Simulation summary

At the MACE-MPA-0 (machine-learned potential) level, PtSTe (Cm, no. 8) (Pm order with 50% unlike pairs) (remark: doubtful: it includes the strain energy of another functional's geometry) shows an energy per atom referenced to the P21/m atomic arrangement of 48.85 meV atom⁻¹.
According to PBE+rVV10L, hafnium zirconium nitride (HfZr$_{2}$N$_{3}$) (P2/m, no. 10) (remark: doubtful: it includes the strain energy of another functional's geometry) has an energy per atom referenced to the P21/m atomic arrangement of 3.910 meV atom⁻¹.